At the HSE06 on r2SCAN geometries level, an O atom (bonded to 1 In, 1 Ga and 2 Zn; 2.58 Å from the defect) at an O vacancy (charge +2; the missing O was bonded to 2 Ga and 1 Zn; nearest metals Zn at 1.7 Å, Ga at 2.6 Å, Ga at 2.8 Å, Ga at 3.6 Å and Ga at 3.7 Å) in low-density amorphous structure of InGaZnO₄ at 5.24 grams per cubic centimetre (remark: such values missed their lab check; a learned potential made the glass; includes a lasting rearrangement of the glass) shows a ¹⁷O quadrupole coupling constant (C_Q) of 2.81 MHz.